We ran PBE0 on a sheet of monoclinic ordered SnS1.5Se0.5 in C2/m (1 layer thick) and found that its EA is 4.66 eV. We ran PBEsol on the trigonal C1 Hf1 W1(11-20) surface in P3m1 (6.2 Å thick) and found that its average nearest-neighbour interatomic distance is 2.089 Å, its slab thickness between the outermost nuclei is 4.722 Å and its shortest interatomic distance is 1.986 Å. We ran r2SCAN+SOC on a Nb_Ti center in orthorhombic B1 Ti1 in Pnma (1/16 substitution) and found that its D(E) averaged from about 0.4 eV below to about 0.4 eV above EF is 0.467 states/eV per atom. When an Y_i⁰ center in monoclinic Nb1 O4 Y1 in P2/c (24-atom supercell, referenced to the pure elements) is calculated with r2SCAN+D3(BJ) (remark: doubtful: it includes the strain energy of another functional's geometry), the defect formation enthalpy ΔHf is 3.07 eV. When orthorhombic ordered InSb0.875As0.125 in Fmm2 is calculated with PET-OMAD-S (machine-learned potential), the enthalpy of formation is -0.09 eV/atom. When rhombohedral Au1 Fe1 Se2 in R3m is calculated with SevenNet-0 (machine-learned potential), the V/N is 23.5 Å³/atom. In the lab, Si3N4 (phase not stated) shows a mean surface energy of 1.8 J/m² (powder, clean, not oxidised). When the (0001) surface of β-Si3N4 in P63/m (5.9 Å film) is calculated with PBEsol (remark: doubtful: it includes the strain energy of another functional's geometry), the γ_surf is 2.78 J m⁻². As measured, unstrained Cl1 O1 V1 (orthorhombic, Pmmn) has an ordered moment of 1.48 μB (for V, 4 K). We ran vdW-DF-C09 on orthorhombic Cl1 O1 V1 in Pmmn (+1.5% biaxial strain in the (001) plane) and found that its maximum site-projected spin moment is 1.919 μ_B. When a Sc_Al⁰ center in rhombohedral Al2 Cd1 Mg1 Sc4 in R-3m (32-atom supercell) is calculated with PBE, the D(E) averaged from about 0.4 eV below to about 0.4 eV above EF is 0.886 states/eV per atom. When the (10-10) surface of ReRu in R-3m (6.3 Å film) is calculated with LDA (VWN), the calculated bandgap energy is 0.00 eV. We ran PBE on the hexagonal N3 Nb1 Ta2(10-10) surface in P-62c (4.5 Å thick) and found that its vacuum work function is 4.36 eV. We ran PET-MAD-S 1.6 (machine-learned potential) on the (111) surface of fcc Ir in Fm-3m (11.2 Å film) and found that its γ_surf is 2.47 J m⁻².